Computed values

Within r2SCAN+rVV10, HCl-adsorbed a-HfO$_2$ (0.8 HCl/nm², initially bare surface) (1.20 nm^2 surface supercell) (remark: from a provisional projection; one patch of a glass that a learned potential made) is found to have an arithmetic mean of the Cl-Hf ICOHP over added Cl atoms bonded to 1 Hf of -5.40 eV and an avg. Cl-Hf bond order from ICOBI, added Cl on 1 Hf of 0.90.